DFT results

We ran r2SCAN molecular dynamics on one impact of a neutral 25 eV Br atom on clean Si(100)-p(2×2) with buckled dimers (incident along the normal, aimed at a point 0.1 Å from the highest Si atom, on a line that passes 0.10 Å from Si at the top and 1.82 Å from Si 1.4 Å below the top, slab at 0 K) (remark: not checked against measurements; not converged with the k-mesh; one trajectory, not a mean) and found that its relaxed retained-Br depth below the host's top atom, negative above it is 0.1 angstrom, its number of the slab's original bonds that stay broken between surviving atoms after relaxing is 5 and its number of new slab bonds among the atoms that stay, after relaxing is 7.